Simulation summary

ωB97M-V//ωB97X-D3(BJ) run on gas-phase dissociative electron attachment e⁻ + MeC≡CMe → CH3CC + CH3⁻, parent molecule: 2-butyne (remark: not checked against measurements) finished: thermodynamic energy threshold E_thr at 0 K = 5.48 eV
r2SCAN+rVV10 run on low-density amorphous SiO2, reaction Si-O + HF → Si-F + H-O of one molecule with one Si-O bond, for the bond with the lowest-energy transition state found (remark: barely checked against measurements; the glass is a bond-switching model; probably about 0.2 eV too low, to judge by coupled cluster on molecules; the attacked bond doesn't fully break) finished: activation energy relative to the molecule's lowest-energy state next to the bond = 0.72 eV
scalar-relativistic MP2 run on an isolated pair of neutral V and Ba atoms, lowest electronic state found, classical scattering by the repulsive part of the potential, by centre-of-mass energy (remark: not checked against measurements; less sure, as one determinant describes the pair poorly) finished: momentum-transfer cross section at 100 eV = 4.57 Å², momentum-transfer cross section at 300 eV = 2.84 Å², momentum-transfer cross section at 1000 eV = 1.49 Å², momentum-transfer cross section at 3000 eV = 0.776 Å²
DD-r2SCAN run on α-Al2O3 [R-3c], Mg on Al's site next to interstitial H, in its lowest form at each charge (remark: not checked against measurements) finished: lowest principal value of the force dipole tensor at defect charge q = 0 (positive when it dilates the crystal) = 6.2 eV, intermediate eigenvalue of the elastic dipole tensor in charge state 0 (positive for lattice expansion) = 12.2 eV, maximum eigenvalue of the elastic dipole tensor Pij for q = 0 (positive = expansive) = 13.1 eV